DFT results

| Crystal | Space group | System | Theory | Remark | Result |
|---|---|---|---|---|---|
| ScRbGeCl6 | No. 149 | - | BLYP | - | Hill shear modulus 5.42 GPa; Hill Young's modulus E_H 14.31 GPa; elastic stiffness constant C11 28.39 GPa; elastic stiffness constant C12 16.85 GPa; elastic stiffness constant C13 7.96 GPa |
| ZnRb2O2 | No. 72 | on the lattice of K2ZnO2 | DD-RSH-CAM | - | calculated lowest direct band-gap energy E_dir 6.102 eV |
| Al3Ag2Ta | No. 99 | - | MACE-MPA-0 (machine-learned potential) | - | heat of formation -0.03 eV atom⁻¹ |
| BaRh2GaAs | I4mm | +1% biaxial strain in the (100) plane, other dimensions held | optB88-vdW | - | DOS within ~0.2 eV of E_F 0.325 states/eV per atom; energy difference ΔE with respect to the unstrained lattice 1.911 meV per atom; mean in-plane stress (negative in compression) 1.367 GPa |
| IBr | No. 63 | on the lattice of ICl | RS-DDH+SOC | - | calculated lowest direct band-gap energy E_dir 3.004 eV |
| BiAlCl6 | No. 149 | - | MN12-SX | - | calculated lowest direct band-gap energy E_dir 4.734 eV |
| HfZrPt2Ga4 | Amm2 | - | r²SCAN | - | avg. distance from Hf to its 17 NNs 3.144 angstrom |
| AuSbS3 | Cmc21 | - | rVV10 | doubtful: the gap is so narrow that the bands may be inverted | electron effective mass 0.66 m₀ |
| Ca2AgAl7 | P4mm | - | BLYP | - | DOS within ~0.2 eV of E_F 0.225 states/eV per atom |
| TiNiGe | Pnma | - | PET-MAD-S 1.6 (machine-learned potential) | - | V/N 13.8 A^3/atom |
| HgNaCsS2 | No. 119 | - | PET-OMat-S (machine-learned potential) | - | heat of formation -0.80 eV atom⁻¹ |
| Rb2SnCl2I4 | C2/m | - | HSE06 | - | electron effective mass 0.47 m₀ |
| CeAu2Si2 | I4/mmm | - | r²SCAN | - | net magnetic moment μ 0.20 μB per atom |
| V2MoCr | F-43m | - | HSE12s | - | DOS within ~0.2 eV of E_F 0.819 states/eV per atom; average Fermi velocity 5.214 10⁵ m/s; elastic stiffness constant C11 390.1 GPa; elastic stiffness constant C12 184.8 GPa; elastic stiffness constant C44 -64.56 GPa |
| TlNa2SbSe4 | No. 121 | - | LDA | - | heat of formation -0.51 eV atom⁻¹ |
| Ga3In2P3Te3 | No. 25 | - | SCAN+rVV10 | doubtful: it includes the strain energy of another functional's geometry | heat of formation -0.32 eV atom⁻¹ |